Calculated properties

## orthorhombic GaCdRbF6 in Imma
r2SCAN results
electron density of states mass: 0.57 m_e
effective density of conduction states at 300 K: 1.1e+19 per cm³
distance to the next conduction band: 2.95 eV
hole mass: 3.9 m_e
hole density of states mass: 10 m_e
effective density of valence states at 300 K: 8.4e+20 per cm³

## triclinic C16H11ClN2O4 in P-1
r2SCAN+rVV10 results
electron density of states mass: 15 m_e
effective density of conduction states at 300 K: 1.4e+21 per cm³
distance to the next conduction band: 0.01 eV
hole mass: 9.4 m_e
hole density of states mass: 9.1 m_e
effective density of valence states at 300 K: 6.9e+20 per cm³